DFT (r2SCAN) run on a-In–Ga–Zn–O with cation ratio In:Ga:Zn = 2:1:3, 12 O atoms (those within 4 Å of the defect) at an O vacancy holding one H (charge +1; as H on metal; the missing O was bonded to 2 In and 1 Ga; nearest metals In at 2.1 Å, In at 2.3 Å, Ga at 2.7 Å, Zn at 3.0 Å and Ga at 3.2 Å) (remark: not checked against measurements; a learned potential made the glass; includes a lasting rearrangement of the glass; without the cell's charged background, about 0.2 eV higher per unit of positive charge) finished: mean initial-state O 1s binding-energy shift (relative to the same atoms without the defect) = 0.17 eV
DFT (r2SCAN) run on alpha-alumina (R-3c), (Zn_Al–H_i) defect complex, spin state with total moment 1 μB for defect charge +1 and 0 μB for defect charge 0 (remark: this method missed its lab check) finished: transition level above valence band (+1/0) = 0.19 eV, transition level below conduction band (+1/0) = 6.96 eV
DFT (r2SCAN) run on cubic yttrium oxide, (Al_Y–F_O) defect complex, ground-state configuration in each charge state (remark: not checked against measurements) finished: relaxation volume (charge 0) = -10.4 Å³
RPBE run on one adsorbed Co atom on an Zn(0001) substrate (remark: the same calculation in r2SCAN+rVV10 missed its lab check on metal adatoms; the adatom is metastable, as it's lower once it enters or rearranges the surface; functionals disagree on its spin) finished: adsorption energy from the free atom (negative if bound) = -2.038 eV
harmonic transition-state theory on rev-vdW-DF2 run on the reaction IrF* + H* → Ir* + HF* on Ir(100) (remark: this method missed its lab check on barriers; the saddle is only one stage's, and another may be higher; DFT didn't follow the whole path) finished: log10 of the forward rate constant in s⁻¹ (200 °C, per site at unit coverages) = -1.7, log10 of the forward rate constant in s⁻¹ (300 °C, per site at unit coverages) = 0.9, log10 of the forward rate constant in s⁻¹ (400 °C, per site at unit coverages) = 2.7, log10 of the backward rate constant in s⁻¹ (300 °C, per site at unit coverages) = 12.0
DFT (r2SCAN) run on ZB gallium arsenide, (Mg_Ga–H_i) defect complex, in the q = 0 charge state (remark: such values missed their lab check, which had only other elements; one k-point can split like atoms by about 0.3 eV) finished: initial-state Ga 2p binding-energy shift from the perfect crystal (mean over 2 atoms 3.7 Å from the defect's centre) = 0.06 eV, initial-state Ga 2p binding-energy shift from the perfect crystal (one atom 3.8 Å from the defect's centre) = 0.19 eV, initial-state Ga 2p binding-energy shift from the perfect crystal (mean over 2 atoms 3.9 Å from the defect's centre) = -0.05 eV, initial-state Ga 2p binding-energy shift from the perfect crystal (mean over 3 atoms 4.3 Å from the defect's centre) = -0.08 eV, initial-state Ga 2p binding-energy shift from the perfect crystal (mean over 2 atoms 4.5 Å from the defect's centre) = -0.07 eV
HSE06 on r2SCAN geometries run on germanium (Fd-3m), ordered P-for-Ge substitution (1 per 16 Ge sites), electrically neutral F-43m cell of Ge15P, shear loading along [11-2] on (111), fully relaxed apart from the imposed shear (remark: not checked against measurements; earlier instabilities weren't tested) finished: ideal shear strength (estimated at r2SCAN's peak strain) = 6.20 GPa
PBEsol on r2SCAN geometries run on Ta2AlC (P6_3/mmc), vacancy-mediated migration of Re, substituting for Al, as a complex with a vacant Al site (remark: the same calculation in r2SCAN missed its lab check; diffusion in real samples may be far faster) finished: activation energy of diffusion with equilibrium vacancies (against bulk Al) = 4.33 eV
DFT (r2SCAN) run on a-In–Ga–Zn–O with cation ratio In:Ga:Zn = 2:3:1, O atom (bonded to 1 In and 2 Ga; 3.48 Å from the defect) at interstitial H (charge -1; as a hydroxyl; nearest metals Ga at 2.3 Å, Zn at 2.5 Å, In at 2.6 Å, Ga at 3.1 Å and In at 3.1 Å) (remark: such values missed their lab check; a learned potential made the glass; metals trap two of the electrons, and in HSE06 such forms are almost never as stable as charge +1; includes a lasting rearrangement of the glass) finished: quadrupole coupling C_Q of ¹⁷O = 5.14 MHz, field-gradient asymmetry η = 0.32
HSE06 on r2SCAN geometries run on a-In–Ga–Zn–O with cation ratio In:Ga:Zn = 5:1:6, In atom (with a share of the trapped electrons; neighbours O at 2.14, 2.19, 2.23 and 2.35 Å; nearest metal Zn at 2.53 Å; 2.51 Å from the defect) at interstitial H (charge -1; as a hydroxyl; nearest metals Zn at 2.3 Å, Zn at 2.4 Å, Zn at 2.5 Å, In at 2.5 Å and Zn at 2.8 Å) (remark: such values missed their lab check, which had only other elements; a learned potential made the glass; it may ionize in a larger cell; metals trap two of the electrons, and in HSE06 such forms are almost never as stable as charge +1) finished: quadrupole coupling C_Q of ¹¹⁵In = -395 MHz, field-gradient asymmetry η = 0.72
RPBE//rev-vdW-DF2 run on Hf(HCl)(NH2)Cl adsorbed on the Hf/N termination of HfN(100) (remark: the same calculation in rev-vdW-DF2 missed its lab check; some starts fell apart, so it may be short-lived) finished: formation energy (against Hf(s), HCl(g), NH3(g) and H2(g)) = -2.48 eV
LC-ωPBE-D3(BJ)/SMD//B3LYP-D4 run on wet-etch step in which water cleaves the Sn-O bond of SnF3-OSi(OH)3 (cluster model of Sn silicate), neat H₂O, hydrolytic route, 3 added explicit H₂O (remark: this method missed its lab check; includes the metal's uptake of water; the metal may hold too few waters; forms with a further bridge, which can be much lower, were left out) finished: Gibbs energy of the reactant complex relative to the separated reactants (25 °C) = -127.6 kJ/mol, Gibbs energy of the transition state relative to the separated reactants (Sn-O breaks, 25 °C) = -56.1 kJ/mol, Gibbs energy of the product complex relative to the separated reactants (25 °C) = -106.0 kJ/mol